Calculated properties

1. rhombohedral Hf$_{4}$C$_{3}$S (R$\bar{3}$m, No. 166), neutral H$_{\mathrm{i}}$ center, 32-site supercell, all Δμ = 0 relative to the elemental phases: r2SCAN-L (remark: doubtful: it includes the strain energy of another functional's geometry) formation energy 1.13 eV
2. TiMo3 (Cmmm), neutral Ti-on-Mo antisite (next to 6 Mo and 2 Ti), 36-atom cell, Mo-rich: DFT (PBEsol) formation energy 0.11 eV
3. Ba2Sr7 (P-31m), neutral Sr vacancy (next to 6 Ba and 6 Sr), 27-atom cell, Sr-rich: PET-OMat-S (machine-learned potential) formation energy 0.86 eV
4. cubic strontium titanium trioxide, neutral Li$_{\mathrm{i}}$ center, 40-site supercell, all Δμ = 0 relative to the elemental phases: DFT (PBEsol) (remark: doubtful: the cell's symmetry or starting geometry may have kept it from a lower structure) formation energy 0.77 eV
5. orthorhombic InBPAs (Pmm2, No. 25), neutral V$_{\mathrm{B}}$ center, 32-site supercell, all Δμ = 0 relative to the elemental phases: HSE06 hybrid DFT (remark: doubtful: it includes the strain energy of another functional's geometry) formation energy 0.51 eV
6. tetragonal TaMnPt$_{2}$ (P4/mmm, No. 123), neutral Pt$_{\mathrm{Mn}}$ center, 32-site supercell, all Δμ = 0 relative to the elemental phases: r2SCAN+rVV10 formation energy 0.30 eV
7. cubic Y$_{2}$Ni$_{2}$O$_{7}$ (Fd$\bar{3}$m, No. 227), neutral O$_{\mathrm{i}}$ center, 44-site supercell, all Δμ = 0 relative to the elemental phases: r2SCAN meta-GGA formation energy 2.01 eV
8. tetragonal La$_{2}$Au$_{3}$Al$_{4}$Ge (P$\bar{4}$m2, No. 115), neutral Ge$_{\mathrm{i}}$ center, 30-site supercell, all Δμ = 0 relative to the elemental phases: DFT (PBEsol) formation energy 2.14 eV
9. monoclinic Cd$_{2}$Zn$_{2}$Se$_{3}$Te (Pm, No. 6), neutral Te$_{\mathrm{i}}$ center, 32-site supercell, all Δμ = 0 relative to the elemental phases: r2SCAN+rVV10 formation energy 1.96 eV
10. tetragonal CaIrGa$_{3}$ (I4mm, No. 107), neutral V$_{\mathrm{Ga}}$ center (5-fold site), 25-site supercell, all Δμ = 0 relative to the elemental phases: OFR2 (remark: doubtful: it includes the strain energy of another functional's geometry) formation energy 1.63 eV
11. double perovskite Ca$_{2}$OsInO$_{6}$, neutral F$_{\mathrm{i}}$ center, 40-site supercell, all Δμ = 0 relative to the elemental phases: r2SCAN+D3(BJ)-ATM (remark: not the ground state) formation energy -0.48 eV
12. monoclinic Ti$_{4}$VO$_{8}$ (C2/m, No. 12), neutral v$_{\mathrm{Ti}}$ center (site 1 of 3), 26-site supercell, all Δμ = 0 relative to the elemental phases: DFT (PBEsol) formation energy 3.49 eV